Computed values

Within r²SCAN ΔSCF, non-crystalline Ga-Zn oxide of metal composition Ga:Zn = 1:5 (defect-free, quenched sample 5) (remark: such values missed their lab check; a learned potential made the glass) is found to have a Δ[EB(O 1s) − EB(Ga 2p)] (mean binding energies, relative to crystalline β-Ga2O3) of -0.14 eV and a mean O 1s − Zn 2p core-level binding energy difference minus that of crystalline ZnO of -0.25 eV. Within HSE06 ΔSCF on r²SCAN geometries, amorphous In-Ga-Zn oxide (In:Ga:Zn = 2:1:1) (defect-free) (remark: such values missed their lab check; a learned potential made the glass) is found to have a change in the mean binding-energy difference O 1s minus Ga 2p relative to crystalline β-Ga2O3, mean over 8 quenched samples of -0.36 eV, a minimum over 8 quenched samples of the shift in mean BE(O 1s) − BE(Ga 2p) from crystalline β-Ga2O3 of -0.44 eV, a highest value over 8 quenched samples of the change in the mean O 1s less Ga 2p binding-energy difference relative to crystalline β-Ga2O3 of -0.25 eV, a between-sample variability (1 s.d.) of the shift in the mean O 1s binding energy referenced to Ga 2p, for 8 quenched samples of 0.08 eV, a sample-minus-crystalline In2O3 shift in the mean O 1s − In 3d binding-energy difference, averaged over 8 quenched samples of 0.01 eV and a change in the average core-level binding-energy difference O 1s minus In 3d from crystalline In2O3, minimum among 8 quenched samples of -0.05 eV.